First-principles data

* aqueous [Co(NCS)(H2O)5]⁺, octahedral, quartet, ligand bound by 1 N; ligand, in any protonation state: thiocyanate: B3LYP-D4/C-PCM with no outer waters bond length from Co to the ligand's N 2.016 Å, shortest bond length from Co to water 2.138 Å, longest bond length from Co to water 2.158 Å
* polar o-phase (Pca21) HfO₂ (100) film with 6 layers of metal ions and vacuum on both sides, polar axis along c, 2 O replaced by NH on each surface per 25 Å² cell: PBEsol on r2SCAN+rVV10 geometries (remark: not checked against measurements; sensitive to the arrangement of H) magnitude of the difference between its faces' vacuum levels 0.00 eV
* MgO (Fm-3m), Na on Mg's site next to a vacancy of Mg, in its lowest form at each charge: r2SCAN (remark: the supercell may bias an open shell's anisotropy; not checked against measurements) slope of the formation energy with tensile biaxial strain in the (001) plane (charge 0, minimum over orientations) -83 meV/%, slope of the formation energy with tensile biaxial strain in the (001) plane (charge 0, maximum over orientations) -81 meV/%, slope of the formation energy with tensile strain under uniaxial stress along [110] (charge 0, minimum over orientations) -41 meV/%, slope of the formation energy with tensile strain under uniaxial stress along [110] (charge 0, maximum over orientations) -38 meV/%
* hydrogenated amorphous silicon carbonitride (SiCN:H) with 39% H (modelled as Si36N22C28H54), reaction Si-CH3 + H2S → Si-SH + CH4 of one molecule with one Si-CH3 bond, at one 1.88 Å bond picked for a low transition state, with the attacked Si bonded to 1 N and 3 C, and the leaving C to 3 H and 1 Si at angles of 106°, 112° and 116° to the bond: PBE0-D3(BJ) on r2SCAN+rVV10 geometries (remark: the glass is a bond-switching model) computed gap of the cell at Γ (before the molecule comes) 5.46 eV, computed gap of the cell at Γ (with the molecule beside it, before it reacts) 5.43 eV, computed gap of the cell at Γ (at the transition state) 4.41 eV, computed gap of the cell at Γ (in the product) 5.46 eV
* reaction Ti(CH2)(CH3)Cp2* → Ti(CH3)Cp2* + CH2* on Al-terminated Al3Ti(110): optB88-vdW//rev-vdW-DF2 (remark: the same calculation in rev-vdW-DF2 missed its lab check; no saddle was found on the path) energy of the proposed path's top above the adsorbed reactant 0.56 eV
* gaseous SnMe3(OAc), name: (acetato)trimethyltin: ωB97M-V//ωB97X-D3(BJ) (remark: not checked against measurements; the ion is at best metastable) adiabatic electron affinity (the anion is rearranged) -0.07 eV, anion vertical detachment energy (the anion is rearranged) 1.90 eV
* polar orthorhombic (Pca21) Hf0.5Zr0.5O2 with Nb on 12.5% of the cation sites and N on 6.25% of the anion sites, stress-free, one quasi-random Hf14Zr14Nb4O60N4 cell, single domain, axis 1 the long one and 3 along the polarization as counted from fluorite: r2SCAN+rVV10 (remark: not checked against measurements) piezoelectric constant d33 -1.5 pm/V, piezoelectric constant d31 -3.9 pm/V, piezoelectric constant d32 -2.7 pm/V, piezoelectric constant d15 -4.0 pm/V, piezoelectric constant d24 8.5 pm/V, piezoelectric constant d33,f of a clamped film (along c) -3.46 pm/V
* wurtzite-structure GaN with 8.33% of its cation sites occupied by Lu, (0001) thin film, +1% epitaxial strain, one Ga₄₄Lu₄N₄₈ SQS supercell, lowest unconstrained path found for ferroelectric switching of 48 f.u.: r2SCAN+rVV10 (remark: not checked against measurements) switching barrier 102.2 meV per formula unit